Computed values

HSE06 on r2SCAN geometries predicts that a Ga atom (bonded to 4 O; 3.59 Å from the defect) at interstitial H (charge -1; as H on metal; nearest metals Ga at 1.6 Å, Ga at 3.3 Å, Zn at 3.5 Å, Zn at 3.5 Å and Ga at 3.6 Å) in low-density a-InGaZnO4 model with ρ = 4.75 g·cm⁻³ (remark: such values missed their lab check; a learned potential made the glass; usually not the lowest form at this charge; includes a lasting rearrangement of the glass) has a quadrupole coupling C_Q of ⁷¹Ga of -18.3 MHz.